Relaxed structures from a DFT study of these cases:
- Pt on Si's site with added H near the interface of SiO2 on Si(001) (model 3)
- Pt on Si's site near the interface of SiO2 on Si(001) (model 3)

They can include metastable forms and reference structures, such as a clean host or a free molecule. Learned potentials proposed many of the starting structures, and made any amorphous part.

A periodic cell (H6O69PtSi132, charge +1, net moment 1 μB), relaxed in r2SCAN:
208
Lattice="10.8886 0 0 0 10.8886 0 0.5359 0.1607 30.0152" pbc="T T T"
O 2.84 8.182 0.139
O 8.355 2.693 0.235
Si 4.424 4.097 0.611
Si 1.682 7.092 0.578
Si 3.958 9.304 0.61
Si 1.31 1.26 0.692
Si 7.279 1.552 0.745
Si 7.477 7.354 0.746
Si 9.16 9.081 0.718
Si 9.469 3.764 0.814
Si 2.848 5.402 1.832
Si 5.607 8.191 1.927
Si 2.857 0.019 1.96
Si 5.705 2.756 2.034
Si 8.35 5.502 1.959
Si 0.116 8.197 1.951
Si 8.331 10.83 2.076
Si 0.087 2.606 2.158
Si 4.251 6.745 3.242
Si 4.266 1.367 3.302
Si 1.528 4.076 3.299
Si 1.487 9.548 3.327
Si 7.011 4.138 3.38
Si 9.75 6.773 3.354
Si 6.876 9.548 3.384
Si 9.668 1.251 3.49
Si 2.883 8.134 4.628
Si 2.903 2.728 4.668
Si 8.327 2.714 4.747
Si 0.201 5.418 4.717
Si 5.587 5.448 4.709
Si 8.316 8.15 4.673
Si 5.57 10.912 4.745
Si 0.179 10.831 4.804
Si 6.973 6.793 6.05
Si 4.22 9.496 6.037
Si 1.556 1.367 6.052
Si 6.957 1.358 6.096
Si 4.247 4.071 6.069
Si 9.724 4.058 6.069
Si 1.554 6.79 6.055
Si 9.67 9.471 6.092
Si 0.19 2.703 7.431
Si 5.619 2.728 7.448
Si 2.886 5.428 7.448
Si 8.349 5.427 7.407
Si 0.167 8.124 7.433
Si 5.599 8.146 7.407
Si 2.89 10.881 7.408
Si 8.322 10.86 7.452
Si 4.258 1.346 8.764
Si 9.724 1.332 8.776
Si 1.518 4.063 8.813
Si 7.022 4.068 8.789
Si 4.267 6.784 8.795
Si 9.704 6.759 8.794
Si 1.527 9.523 8.751
Si 6.957 9.469 8.792
Si 2.906 2.699 10.14
Si 5.654 5.419 10.143
Si 2.89 8.187 10.117
Si 11.059 10.849 10.146
Si 5.604 10.87 10.117
Si 8.407 2.716 10.158
Si 11.039 5.418 10.196
Si 8.32 8.089 10.162
Si 7.027 1.306 11.413
Si 1.561 1.312 11.478
Si 4.313 4.045 11.479
Si 1.537 6.833 11.473
Si 4.236 9.545 11.497
Si 9.686 9.465 11.477
Si 9.702 4.073 11.621
Si 6.987 6.716 11.584
Si 5.679 2.599 12.795
Si 3.012 5.542 12.766
Si 5.642 8.208 12.816
Si 8.342 10.845 12.811
Si 0.319 2.722 12.868
Si 10.981 8.087 12.862
Si 2.84 10.841 12.91
Si 8.206 5.267 13.093
Si 9.67 1.404 14.078
Si 1.825 4.116 14.126
Si 4.328 1.284 14.157
Si 4.291 6.936 14.226
Si 1.421 9.465 14.193
Si 6.977 9.508 14.224
Si 9.67 6.709 14.284
Pt 6.512 4.144 14.396
Si 3.928 3.374 15.144
Si 8.276 2.799 15.37
Si 0.311 5.353 15.479
Si 11.009 10.932 15.508
Si 2.814 8.175 15.587
Si 8.306 8.157 15.636
Si 5.623 10.872 15.6
Si 5.921 5.938 15.686
O 1.193 1.098 16.218
Si 10.055 3.712 16.664
Si 7.239 1.22 16.824
Si 1.742 6.522 16.896
Si 4.02 9.697 16.875
Si 9.42 9.831 16.924
Si 3.408 3.91 17.345
O 8.328 0.096 17.359
Si 0.825 2.195 17.379
O 2.868 5.457 17.44
Si 6.872 7.256 17.376
H 3.109 10.686 17.516
O 2.21 2.918 17.88
H 9.595 4.25 17.957
O 6.677 2.059 18.105
O 4.779 3.917 18.218
O 0.988 7.209 18.164
O 9.933 9.035 18.261
Si 5.338 8.664 18.455
O 11.036 1.302 18.556
Si 6.176 3.397 18.863
O 7.36 4.518 18.856
O 9.484 6.452 18.931
Si 10.55 7.685 18.948
Si 7.91 6.036 19.153
O 5.949 9.913 19.334
O 4.716 7.597 19.544
Si 10.831 1.252 20.157
O 5.825 3.036 20.384
O 10.989 8.111 20.443
O 9.249 1.189 20.547
O 0.619 2.591 20.723
O 7.713 6.296 20.75
O 0.622 10.765 20.701
Si 5.602 10.421 20.842
O 4.574 0.771 20.88
O 3.227 2.99 21.009
Si 4.528 7.668 21.162
Si 4.67 2.339 21.275
O 1.544 4.958 21.428
Si 10.88 9.431 21.378
O 3.003 7.252 21.487
O 6.979 10.922 21.498
Si 1.749 3.34 21.59
O 4.903 9.18 21.622
O 9.298 9.699 21.643
Si 8.554 0.249 21.683
O 5.488 6.644 21.952
Si 6.984 6.089 22.188
Si 2.299 6.067 22.335
O 6.974 4.529 22.638
O 5.163 2.547 22.802
O 0.76 9.171 22.766
O 8.781 0.943 23.116
O 1.528 2.805 23.094
O 3.453 5.244 23.118
O 1.325 6.702 23.448
O 7.667 6.949 23.377
Si 6.191 3.496 23.621
H 2 3.214 23.828
Si 0.639 8.075 23.947
O 9.988 7.758 24.228
Si 8.08 1.195 24.54
O 7.19 2.546 24.46
O 5.344 4.386 24.677
Si 3.909 5.117 24.653
Si 8.568 7.206 24.697
O 7.167 10.786 24.929
O 2.751 4.18 25.306
O 4.013 6.571 25.334
O 1.323 8.635 25.282
O 8.747 5.802 25.504
O 9.283 1.421 25.596
O 7.939 8.338 25.679
O 5.422 8.819 25.728
H 2.833 10.594 25.828
Si 6.873 9.534 25.922
O 0.751 2.672 26.168
Si 4.518 7.656 26.425
Si 2.136 9.447 26.417
Si 2.034 3.548 26.608
Si 10.151 2.235 26.677
O 9.364 3.618 27.014
Si 8.976 5.195 26.986
O 3.225 8.402 27.055
O 3.119 2.601 27.339
O 5.294 4.14 27.414
O 6.938 10.155 27.426
O 5.371 6.825 27.539
O 1.106 9.99 27.546
O 1.637 4.778 27.57
O 5.388 1.434 27.726
O 10.185 6.037 27.699
O 7.599 5.38 27.807
O 10.362 1.211 27.926
Si 4.576 2.803 28.001
Si 6.017 5.441 28.083
Si 6.167 0.22 28.476
Si 0.59 5.528 28.538
Si 11.03 10.767 28.577
O 9.924 9.723 29.162
O 1.397 6.724 29.271
H 7.725 7.274 29.331
O 5.111 10.19 29.296
O 7.235 0.915 29.465
O 4.428 3.091 29.595
O 10.94 4.448 29.608
H 2.362 2.336 29.688
O 5.781 5.344 29.696
O 0.953 0.297 29.914

A periodic cell (H6O69PtSi132, charge +1, net moment 1 μB), relaxed in r2SCAN:
208
Lattice="10.8886 0 0 0 10.8886 0 0.5359 0.1607 30.0152" pbc="T T T"
O 2.798 8.167 0.134
O 8.314 2.678 0.237
Si 4.381 4.093 0.631
Si 1.641 7.081 0.584
Si 3.921 9.291 0.591
Si 1.263 1.253 0.704
Si 7.434 7.337 0.731
Si 9.113 9.069 0.7
Si 7.232 1.548 0.758
Si 9.434 3.744 0.812
Si 2.791 5.385 1.834
Si 8.304 5.483 1.943
Si 0.061 8.179 1.942
Si 5.558 8.168 1.909
Si 2.812 10.885 1.947
Si 5.653 2.741 2.046
Si 8.275 10.805 2.069
Si 10.922 2.586 2.168
Si 4.197 6.724 3.231
Si 4.208 1.342 3.303
Si 1.469 4.055 3.302
Si 9.692 6.753 3.348
Si 1.434 9.526 3.315
Si 6.966 4.123 3.376
Si 6.818 9.52 3.376
Si 9.609 1.221 3.485
Si 2.822 8.102 4.61
Si 2.828 2.689 4.665
Si 8.262 2.679 4.734
Si 0.133 5.386 4.715
Si 5.522 5.419 4.693
Si 8.246 8.116 4.664
Si 5.503 10.874 4.738
Si 0.115 10.793 4.789
Si 4.183 4.029 6.045
Si 1.494 6.759 6.04
Si 6.885 6.769 6.043
Si 4.144 9.459 6.029
Si 1.473 1.323 6.051
Si 6.889 1.323 6.085
Si 9.646 4.02 6.061
Si 9.601 9.438 6.079
Si 10.982 2.648 7.426
Si 5.526 2.668 7.429
Si 2.835 5.39 7.419
Si 8.238 5.371 7.379
Si 5.516 8.12 7.412
Si 10.98 8.08 7.406
Si 2.798 10.819 7.399
Si 8.249 10.82 7.436
Si 9.595 6.714 8.729
Si 4.174 1.27 8.75
Si 9.614 1.289 8.796
Si 1.462 4.01 8.75
Si 6.899 4.019 8.773
Si 4.19 6.744 8.798
Si 1.432 9.467 8.754
Si 6.877 9.455 8.795
Si 2.821 2.629 10.091
Si 10.939 5.35 10.066
Si 8.243 8.046 10.117
Si 2.785 8.114 10.122
Si 10.963 10.794 10.148
Si 8.232 2.649 10.156
Si 5.575 5.378 10.159
Si 5.501 10.813 10.151
Si 4.16 4.016 11.441
Si 1.345 6.752 11.393
Si 1.495 1.256 11.452
Si 6.846 1.301 11.519
Si 9.634 3.996 11.48
Si 4.168 9.423 11.517
Si 9.564 9.415 11.474
Si 6.965 6.668 11.575
Si 2.722 5.397 12.667
Si 11.008 2.61 12.764
Si 10.876 8.023 12.843
Si 8.153 10.725 12.82
Si 5.441 2.649 12.899
Si 5.545 8.032 12.865
Si 2.805 10.794 12.873
Si 8.398 5.326 13
Si 9.599 1.214 14.001
Si 1.448 4.037 14.063
Si 4.098 6.639 14.079
Si 1.4 9.368 14.085
Pt 6.875 3.983 14.19
Si 4.128 1.272 14.271
Si 6.821 9.403 14.295
Si 9.655 6.727 14.425
Si 4.837 4.616 15.166
Si 8.448 2.695 15.389
Si 3.066 3.028 15.418
Si 10.881 10.697 15.399
Si 2.854 8.133 15.45
Si 0.338 5.381 15.628
Si 5.57 10.912 15.645
Si 8.101 8.022 15.754
O 1.064 0.822 16.119
Si 10.166 3.626 16.714
Si 4.024 9.609 16.841
Si 7.278 1.22 16.854
Si 1.963 6.606 16.942
Si 9.317 9.698 16.896
O 2.454 2.759 16.957
Si 0.968 2.065 17.162
Si 4.942 5.51 17.29
O 8.328 10.938 17.373
O 3.348 5.917 17.529
H 3.015 10.497 17.482
Si 6.782 7.096 17.574
O 6.82 2.147 18.116
H 9.68 3.973 18.061
O 1.135 7.247 18.187
O 10.02 9.029 18.218
O 5.266 4.318 18.345
Si 5.352 8.669 18.495
O 0.582 1.376 18.575
Si 6.49 3.476 18.986
O 9.641 6.492 18.981
Si 10.69 7.736 18.955
O 7.781 4.459 19.129
Si 8.097 6.061 19.301
O 5.871 10.009 19.286
O 4.669 7.691 19.63
Si 11.057 1.338 20.141
O 5.982 3.01 20.426
O 11.138 8.218 20.428
O 9.449 1.267 20.451
O 0.749 2.707 20.733
Si 5.683 10.501 20.824
O 0.796 10.855 20.759
O 7.893 6.393 20.882
O 4.63 0.822 20.963
O 3.358 3.1 20.97
O 7.118 0.147 21.299
Si 4.766 2.401 21.295
Si 4.613 7.758 21.252
O 1.678 5.071 21.43
Si 11.003 9.518 21.387
Si 8.68 0.358 21.575
Si 1.892 3.452 21.584
O 9.416 9.804 21.589
O 3.095 7.404 21.664
O 5.106 9.246 21.683
O 5.571 6.669 21.949
Si 7.068 6.157 22.261
Si 2.382 6.154 22.405
O 7.056 4.594 22.703
O 5.211 2.638 22.831
O 0.802 9.209 22.807
O 8.799 1.041 23.031
O 1.686 2.889 23.078
O 3.523 5.301 23.174
O 1.353 6.73 23.499
O 7.672 7.041 23.469
Si 6.252 3.556 23.664
H 2.147 3.282 23.827
Si 0.676 8.113 23.986
O 10.029 7.79 24.284
Si 8.122 1.214 24.484
O 7.233 2.568 24.482
O 5.41 4.438 24.732
Si 3.963 5.146 24.71
Si 8.607 7.257 24.769
O 7.226 10.787 24.87
O 2.803 4.19 25.334
O 1.374 8.674 25.313
O 4.029 6.596 25.396
O 9.335 1.408 25.534
O 8.747 5.83 25.54
O 5.473 8.827 25.719
O 8.004 8.391 25.761
Si 6.909 9.575 25.913
H 2.839 10.66 25.885
O 0.752 2.687 26.132
Si 4.56 7.695 26.457
Si 2.168 9.489 26.457
Si 10.161 2.229 26.641
Si 2.023 3.561 26.602
O 9.356 3.601 26.987
Si 8.951 5.174 27.004
O 3.282 8.467 27.086
O 3.071 2.601 27.367
O 5.217 4.171 27.439
O 6.926 10.23 27.4
O 1.596 4.79 27.551
O 5.404 6.859 27.576
O 1.119 9.986 27.589
O 5.344 1.457 27.736
O 10.136 6.02 27.748
O 7.567 5.317 27.819
O 10.361 1.204 27.891
Si 4.526 2.818 28.022
Si 5.992 5.444 28.109
Si 6.125 0.238 28.472
Si 0.559 5.508 28.551
Si 11.002 10.765 28.579
O 9.885 9.721 29.145
O 1.363 6.708 29.276
H 7.684 7.255 29.315
O 5.082 10.173 29.274
O 7.181 0.921 29.479
O 4.383 3.09 29.616
O 10.932 4.411 29.616
H 2.315 2.327 29.699
O 5.751 5.338 29.721
O 0.882 0.304 29.937

A periodic cell (H6O69PtSi132, charge +1, net moment 1 μB), relaxed in r2SCAN:
208
Lattice="10.8886 0 0 0 10.8886 0 0.5359 0.1607 30.0152" pbc="T T T"
O 2.776 8.184 0.143
O 8.296 2.688 0.244
Si 4.359 4.089 0.619
Si 1.624 7.09 0.585
Si 3.901 9.306 0.596
Si 1.237 1.273 0.7
Si 7.405 7.353 0.736
Si 9.096 9.076 0.702
Si 7.216 1.553 0.76
Si 9.409 3.756 0.827
Si 2.774 5.393 1.837
Si 5.535 8.185 1.925
Si 2.787 0.018 1.951
Si 5.629 2.748 2.048
Si 8.272 5.498 1.953
Si 0.041 8.19 1.95
Si 8.26 10.817 2.079
Si 10.899 2.598 2.182
Si 4.166 6.743 3.239
Si 4.181 1.364 3.311
Si 1.443 4.075 3.31
Si 1.405 9.55 3.317
Si 6.929 4.141 3.381
Si 9.663 6.77 3.354
Si 6.795 9.543 3.387
Si 9.58 1.242 3.499
Si 2.791 8.129 4.622
Si 2.804 2.714 4.679
Si 0.103 5.411 4.725
Si 5.489 5.441 4.708
Si 8.225 8.138 4.678
Si 8.23 2.707 4.751
Si 0.09 10.814 4.805
Si 5.48 10.902 4.751
Si 6.854 6.795 6.049
Si 4.112 9.495 6.038
Si 1.446 1.353 6.063
Si 6.857 1.357 6.104
Si 4.143 4.064 6.068
Si 9.614 4.052 6.075
Si 1.451 6.795 6.05
Si 9.572 9.465 6.096
Si 10.959 2.683 7.436
Si 2.785 5.433 7.439
Si 8.207 5.41 7.399
Si 10.951 8.113 7.442
Si 5.488 8.155 7.414
Si 2.771 10.853 7.423
Si 5.49 2.704 7.453
Si 8.225 10.851 7.453
Si 4.128 1.318 8.779
Si 9.602 1.321 8.805
Si 1.406 4.061 8.777
Si 6.864 4.062 8.789
Si 4.141 6.806 8.797
Si 9.544 6.763 8.762
Si 1.405 9.507 8.79
Si 6.835 9.496 8.797
Si 2.78 2.697 10.119
Si 8.211 2.67 10.146
Si 5.513 5.438 10.146
Si 10.873 5.387 10.11
Si 8.192 8.109 10.15
Si 2.769 8.169 10.169
Si 10.95 10.841 10.19
Si 5.472 10.851 10.161
Si 1.32 6.781 11.404
Si 1.457 1.343 11.501
Si 6.814 1.341 11.507
Si 9.536 4.036 11.521
Si 4.139 4.069 11.456
Si 9.519 9.483 11.509
Si 6.859 6.749 11.567
Si 4.145 9.508 11.574
Si 2.687 5.427 12.705
Si 10.934 2.665 12.825
Si 10.846 8.061 12.828
Si 2.855 0.074 12.928
Si 5.592 2.845 12.854
Si 5.509 8.112 12.946
Si 8.124 10.812 12.879
Si 8.146 5.306 12.963
Si 1.339 9.515 14.03
Si 9.502 1.333 14.127
Si 1.426 4.05 14.114
Si 3.955 6.789 14.109
Si 4.293 1.47 14.342
Si 9.546 6.699 14.323
Si 6.827 9.476 14.374
Pt 6.919 3.996 14.482
Si 2.698 8.288 15.428
Si 10.886 10.793 15.412
Si 3.089 3.119 15.528
Si 11.073 5.396 15.575
Si 8.432 2.703 15.72
Si 8.241 8.09 15.719
Si 4.152 5.2 15.835
Si 5.602 10.971 15.788
O 1.124 0.885 16.094
Si 6.314 5.001 16.563
Si 1.792 6.644 16.8
Si 10.243 3.641 16.868
Si 4.051 9.549 16.855
Si 9.485 9.648 16.922
Si 7.39 1.097 17.142
O 2.514 2.729 17.056
O 3.15 5.75 17.059
Si 1.03 2.051 17.224
Si 7.133 6.985 17.527
O 8.429 10.77 17.493
H 3.152 10.359 17.731
O 5.952 3.971 17.794
H 9.912 4.052 18.243
O 1.256 7.145 18.246
O 10.158 8.904 18.216
Si 5.424 8.413 18.378
O 0.631 1.273 18.592
O 7.154 1.844 18.585
Si 6.752 3.354 19.044
Si 10.845 7.675 19.037
O 5.985 9.774 19.147
O 9.838 6.415 19.212
O 7.98 4.38 19.37
Si 8.28 5.999 19.423
O 4.726 7.498 19.546
Si 11.069 1.287 20.15
O 5.767 3.266 20.294
O 9.463 1.151 20.421
O 0.441 8.236 20.467
Si 5.735 10.403 20.631
O 4.792 0.826 20.656
O 0.666 2.704 20.715
O 7.917 6.436 20.947
O 0.862 10.872 20.851
O 3.261 2.918 21.019
Si 4.754 2.364 21.17
Si 4.602 7.699 21.154
O 7.163 10.843 21.213
O 1.682 5.023 21.388
Si 11.102 9.505 21.444
Si 8.702 0.233 21.537
O 5.011 9.234 21.502
Si 1.821 3.403 21.588
O 3.087 7.344 21.578
O 9.498 9.713 21.597
O 5.56 6.686 21.956
Si 7.042 6.152 22.283
Si 2.385 6.113 22.352
O 5.29 2.51 22.694
O 7.02 4.575 22.68
O 0.855 9.2 22.888
O 8.767 0.949 22.981
O 1.545 2.908 23.096
O 3.523 5.26 23.13
O 1.372 6.69 23.463
O 7.601 7.008 23.533
Si 6.237 3.474 23.589
H 2.004 3.311 23.84
Si 0.671 8.041 23.999
O 10.011 7.705 24.217
Si 8.13 1.17 24.443
O 7.24 2.522 24.422
O 5.343 4.282 24.674
Si 3.955 5.096 24.666
Si 8.598 7.221 24.781
O 7.244 10.756 24.883
O 2.752 4.217 25.321
O 4.105 6.544 25.352
O 1.301 8.528 25.391
O 9.357 1.401 25.473
O 8.737 5.796 25.555
O 5.505 8.794 25.712
O 8.049 8.376 25.785
H 2.778 10.554 25.807
Si 6.935 9.547 25.925
O 0.754 2.68 26.131
Si 4.591 7.651 26.426
Si 2.147 9.4 26.455
Si 10.161 2.201 26.61
Si 2.023 3.555 26.599
O 9.35 3.562 26.988
Si 8.957 5.138 27.012
O 3.3 8.404 27.055
O 3.092 2.59 27.326
O 5.245 4.154 27.426
O 6.929 10.204 27.413
O 1.613 4.755 27.594
O 5.431 6.835 27.561
O 1.15 9.94 27.619
O 5.353 1.444 27.731
O 10.151 5.988 27.733
O 10.357 1.153 27.843
O 7.589 5.29 27.856
Si 4.536 2.808 28.003
Si 6.008 5.424 28.11
Si 6.127 0.225 28.473
Si 0.564 5.497 28.561
Si 11.008 10.741 28.568
O 9.885 9.71 29.148
O 1.355 6.713 29.275
H 7.648 7.276 29.321
O 5.072 10.176 29.28
O 7.177 0.914 29.484
O 4.369 3.089 29.595
O 10.918 4.424 29.643
H 2.288 2.357 29.703
O 5.738 5.332 29.719
O 0.866 0.323 29.925

A periodic cell (H6O69PtSi132), relaxed in r2SCAN:
208
Lattice="10.8886 0 0 0 10.8886 0 0.5359 0.1607 30.0152" pbc="T T T"
O 2.802 8.227 0.129
O 8.308 2.735 0.226
Si 4.396 4.117 0.61
Si 1.651 7.13 0.581
Si 3.926 9.344 0.607
Si 1.279 1.316 0.696
Si 9.14 9.12 0.737
Si 7.248 1.583 0.756
Si 9.414 3.807 0.828
Si 7.44 7.409 0.761
Si 2.809 5.435 1.815
Si 5.563 8.243 1.934
Si 2.822 0.067 1.953
Si 5.668 2.79 2.038
Si 8.302 5.55 1.967
Si 0.088 8.232 1.959
Si 8.299 10.875 2.083
Si 10.916 2.644 2.161
Si 4.195 6.795 3.243
Si 4.215 1.422 3.314
Si 1.471 4.128 3.296
Si 1.441 9.606 3.336
Si 6.953 4.195 3.392
Si 9.699 6.828 3.368
Si 6.828 9.608 3.393
Si 9.613 1.305 3.515
Si 2.833 8.189 4.628
Si 2.843 2.788 4.667
Si 0.148 5.473 4.723
Si 5.52 5.504 4.711
Si 8.265 8.213 4.677
Si 5.519 0.084 4.753
Si 8.269 2.779 4.755
Si 0.13 10.889 4.812
Si 6.9 6.866 6.048
Si 4.159 9.563 6.046
Si 1.493 1.439 6.065
Si 6.89 1.438 6.112
Si 4.168 4.141 6.082
Si 9.656 4.13 6.085
Si 1.492 6.859 6.065
Si 9.606 9.545 6.109
Si 2.829 0.064 7.41
Si 11.01 2.771 7.441
Si 8.265 5.505 7.405
Si 5.545 8.227 7.411
Si 10.99 8.194 7.438
Si 8.26 0.06 7.46
Si 5.537 2.803 7.456
Si 2.811 5.498 7.466
Si 4.179 1.424 8.787
Si 9.647 1.426 8.812
Si 1.416 4.143 8.841
Si 6.927 4.159 8.798
Si 4.202 6.872 8.794
Si 9.6 6.856 8.793
Si 1.451 9.612 8.759
Si 6.883 9.58 8.805
Si 5.536 0.078 10.149
Si 2.829 8.28 10.102
Si 2.801 2.758 10.153
Si 8.3 2.809 10.17
Si 5.58 5.52 10.157
Si 10.885 5.491 10.196
Si 8.26 8.225 10.166
Si 10.99 10.933 10.17
Si 1.405 6.933 11.383
Si 1.459 1.4 11.537
Si 6.96 1.404 11.475
Si 4.206 4.126 11.464
Si 4.16 9.636 11.516
Si 9.615 9.587 11.542
Si 6.903 6.893 11.568
Si 9.534 4.168 11.677
Si 2.809 5.628 12.672
Si 5.566 2.667 12.83
Si 8.266 0.069 12.907
Si 11.031 2.795 12.886
Si 10.964 8.183 12.86
Si 5.529 8.289 12.853
Si 2.781 10.913 12.94
Si 8.086 5.519 13.115
Pt 5.468 4.701 14.02
Si 1.598 4.223 14.074
Si 4.256 6.798 14.108
Si 4.242 1.353 14.229
Si 9.622 1.483 14.234
Si 1.438 9.476 14.243
Si 9.661 6.854 14.325
Si 6.911 9.572 14.278
Si 3.642 3.463 15.009
Si 7.171 4.937 15.464
Si 2.9 8.101 15.535
Si 11.133 5.434 15.563
Si 11.055 10.966 15.581
Si 5.622 0.083 15.687
Si 8.348 8.284 15.674
Si 8.482 2.885 15.83
O 1.321 1.098 16.231
Si 1.8 6.544 16.906
Si 4.122 9.561 16.862
Si 7.29 1.225 17.018
Si 10.339 3.731 16.967
Si 9.485 9.858 17.008
Si 7.111 6.897 17.162
Si 3.522 3.953 17.262
Si 1.092 2.148 17.464
O 2.862 5.43 17.491
O 8.369 10.968 17.5
H 3.214 10.378 17.722
O 2.523 2.811 17.923
O 5.014 3.988 17.924
O 1.09 7.26 18.185
O 6.687 1.968 18.348
H 9.999 4.21 18.322
Si 5.463 8.322 18.282
O 9.995 9.021 18.333
O 0.424 1.212 18.621
Si 6.218 3.43 18.869
O 7.499 4.44 18.94
Si 10.662 7.69 19.005
O 9.641 6.423 19.058
Si 8.059 5.988 19.163
O 6.106 9.601 19.151
O 4.805 7.352 19.444
Si 10.93 1.168 20.187
O 5.588 3.258 20.331
O 9.328 1.017 20.445
O 11.147 8.101 20.492
O 4.815 0.735 20.583
Si 5.712 10.274 20.59
O 7.755 6.282 20.745
O 0.554 2.55 20.814
O 0.751 10.74 20.827
Si 4.559 7.578 21.041
Si 4.698 2.232 21.205
O 3.156 2.668 21.17
O 7.08 10.676 21.325
O 1.646 4.856 21.379
O 3.04 7.164 21.399
O 4.861 9.137 21.383
Si 11.012 9.387 21.463
Si 8.614 0.123 21.608
Si 1.726 3.245 21.668
O 9.427 9.619 21.722
O 5.52 6.647 21.937
Si 7.003 6.063 22.168
Si 2.362 5.991 22.28
O 6.965 4.499 22.611
O 5.314 2.37 22.701
O 0.864 9.107 22.864
O 8.725 0.923 22.998
O 3.518 5.19 23.084
O 1.408 2.864 23.199
O 1.382 6.609 23.4
O 7.667 6.913 23.378
Si 6.221 3.409 23.564
H 1.887 3.288 23.919
Si 0.684 7.947 23.974
O 10.025 7.618 24.19
O 7.251 2.527 24.438
Si 8.133 1.173 24.472
O 5.313 4.221 24.632
Si 3.95 5.074 24.627
Si 8.58 7.158 24.69
O 7.241 10.77 24.918
O 2.735 4.246 25.322
O 4.144 6.533 25.282
O 1.313 8.429 25.366
O 9.389 1.411 25.463
O 8.693 5.756 25.51
O 8.008 8.335 25.66
O 5.486 8.807 25.701
H 2.77 10.472 25.743
Si 6.933 9.525 25.917
O 0.787 2.697 26.172
Si 4.599 7.627 26.391
Si 2.139 9.336 26.423
Si 10.185 2.207 26.616
Si 2.065 3.568 26.628
O 9.358 3.562 26.974
Si 8.989 5.145 26.98
O 3.293 8.345 27.029
O 3.17 2.602 27.296
O 5.343 4.141 27.401
O 6.961 10.153 27.42
O 5.462 6.817 27.507
O 1.686 4.753 27.649
O 10.23 5.994 27.62
O 1.138 9.913 27.562
O 5.42 1.436 27.708
O 10.375 1.147 27.833
O 7.654 5.338 27.867
Si 4.614 2.808 27.987
Si 6.064 5.431 28.097
Si 6.179 0.217 28.473
Si 0.595 5.533 28.547
Si 11.053 10.743 28.556
O 9.935 9.736 29.172
O 1.364 6.762 29.264
H 7.689 7.335 29.342
O 5.103 10.198 29.279
O 7.231 0.918 29.474
O 4.438 3.104 29.572
O 10.887 4.492 29.618
H 2.335 2.431 29.726
O 5.768 5.36 29.695
O 0.978 0.351 29.858
